First-principles data

r2SCAN+U run on Ac2 Mn1 Mo1 O6 (P-1) finished: density = 8.44 g/cm³, energy above competing phases = 20 meV/atom
hybrid DFT (HSE06) run on Cs1 Lu1 Te5 Zn3 (R3m) finished: theoretical least direct gap = 2.02 eV